DFT results

formula; space group; case; theory; remark; specific surface energy [J m⁻²]
CaFeIrP2 (100); I-4m2; d_slab = 3.9 Å; LDA; doubtful: it includes the strain energy of another functional's geometry; 1.97
Al5CoCu2Ru (010); Imm2; d_slab = 6.2 Å; PBEsol; -; 1.30
Nb2Pt3; Immm; (001) surface, 7.1 Å film; PBEsol; -; 2.79
Ti3Pt5; P4/mmm; (110) surface, 7.0 Å film; PBEsol; -; 1.66
Ag2In3La3Rh (10-10); P-62m; d_slab = 6.5 Å; PBEsol; -; 0.99
CoCu2Al3; P3m1; (11-20) surface, 5.4 Å film; EAM (force field); -; 1.43
O2Pr2Te (100); I4/mmm; d_slab = 4.0 Å; PBEsol; -; 0.76
SrCaSn; F-43m; (110) surface, 8.2 Å film; HSEsol; doubtful: it includes the strain energy of another functional's geometry; 0.63